Calculated properties

| Crystal | Symmetry | System | Functional | Remark | ΔE_sub [eV] |
|---|---|---|---|---|---|
| AuLaSrSTe2 | #63 | substitutional Na on the Sr site, sublattice concentration 1/6 | PBEsol+D3 | doubtful: it includes the strain energy of another functional's geometry | 3.3 |
| AlCrLa3S7 | #173 | substitutional Se on the S site (site 1 of 3), sublattice concentration 1/14 | LDA | doubtful: it includes the strain energy of another functional's geometry | 0.7 |
| BaTeS3 | Pnma | Pb substituting for Ba, 1 in 8 | r2SCAN | - | 4.4 |
| ordered Hf0.5Zr1.5N | #65 | substitutional Sn on the Hf site, sublattice concentration 1/4 | PBEsol | - | 2.7 |
| M'-type lutetium orthotantalate | - | substitutional Y on the Lu site, sublattice concentration 1/4 | r2SCAN | - | -0.2 |
| AlB2-type yttrium disilicide | - | substitutional Cu on the Si site, sublattice concentration 1/16 | PET-OMAD-S (machine-learned potential) | - | -1.2 |
| germanium carbide (GeC) | #156 | substitutional B on the C site (site 4 of 5), sublattice concentration 1/15 | MACE-MPA-0+D3(BJ) (machine-learned potential) | - | 0.2 |
| FeCuBr3I | #1 | substitutional Se on the Br site (site 2 of 3), sublattice concentration 1/12 | PBEsol | doubtful | 1.4 |
| Sn3PtSr3 | #2 | substitutional La on the Sr site (15-fold site), sublattice concentration 1/12 | HSE06 | - | -0.7 |
| Sn3Zr5 | #193 | substitutional Sb on the Sn site, sublattice concentration 1/12 | SOGGA | doubtful: it includes the strain energy of another functional's geometry | -0.4 |
| 2H-MoSe2 | P63/mmc | Y substituting for Mo, 1 in 8 | r2SCAN+D3(BJ) | - | 0.3 |
| CuSrAs | #109 | substitutional Ag on the Sr site, sublattice concentration 1/10 | SevenNet-0 (machine-learned potential) | - | 2.9 |
| SrNa2O2 | #164 | substitutional Y on the Sr site, sublattice concentration 1/6 | r2SCAN | - | 0.0 |
| β-molybdenum digermanide | - | substitutional Be on the Ge site, sublattice concentration 1/18 | PBEsol | - | 0.5 |
| La2RuAgC | P4/mmm | Cd substituting for Ag, 1 in 6 | HSE06 | - | -0.1 |
| WTiZr3Si3 | #188 | substitutional Hf on the Zr site, sublattice concentration 1/12 | HSE06 | - | 0.1 |
| Bi2Y6Sb3Te | #2 | substitutional W on the Sb site (site 1 of 2), sublattice concentration 1/9 | PBEsol | - | 6.6 |
| Ag2Ca | #74 | substitutional Zr on the Ca site, sublattice concentration 1/8 | PET-OMAD-S (machine-learned potential) | - | 1.5 |
| Pd7Ti | #12 | substitutional Ni on the Pd site (next to 12 Pd), sublattice concentration 1/28 | PBEsol | doubtful: it relaxed to a cell whose proportions differ from the given one's by over 8% | 0.5 |
| Co2ZrY | #123 | substitutional Hf on the Zr site, sublattice concentration 1/8 | r2SCAN+rVV10 | - | -0.1 |
| thortveitite-type scandium digermanate | - | substitutional C on the Ge site, sublattice concentration 1/6 | HSE06 | - | 3.2 |
| Cs3HSe2O8 | C2/m | Rb substituting for Cs (9-fold site), 1 in 6 | PBEsol+D3(BJ) | doubtful: it includes the strain energy of another functional's geometry | 0.3 |
| Ti2NbSiC4 | #156 | substitutional Ge on the C site (next to 3 Si and 1 Ti), sublattice concentration 1/16 | MACE-MPA-0 (machine-learned potential) | - | 0.6 |
| Co3PdSiGe3 | #8 | substitutional Pt on the Pd site, sublattice concentration 1/4 | optB88-vdW | doubtful: it includes the strain energy of another functional's geometry | -0.1 |
| titanium (Ti) | #191 | substitutional Re impurity (11-fold site), sublattice concentration 1/36 | r2SCAN | - | -0.3 |
| wurtzite AlN | P63mc | Na substituting for Al, 1 in 24 | HSE06 | doubtful: it includes the strain energy of another functional's geometry | 8.2 |
| TiTa2SiC4 | #156 | substitutional Sc on the Ta site (site 1 of 2), sublattice concentration 1/8 | AM05 | doubtful: it includes the strain energy of another functional's geometry | -0.7 |
| NiPtRh2 | #123 | substitutional Co on the Ni site, sublattice concentration 1/8 | r2SCAN | - | -0.2 |
| Al4CuMo | #123 | substitutional W on the Mo site, sublattice concentration 1/4 | PBEsol | - | 0.5 |
| BiAgF4 | #109 | substitutional Pb on the Bi site, sublattice concentration 1/4 | SCAN+rVV10 | - | 0.6 |
| HgCd4S4Se | #1 | substitutional Cl on the S site (site 4 of 4), sublattice concentration 1/16 | MACE-MPA-0 (machine-learned potential) | - | -0.6 |
| NbTi2ZrN4 | #99 | substitutional Hf on the Ti site (site 1 of 2), sublattice concentration 1/8 | PBEsol | - | 0.1 |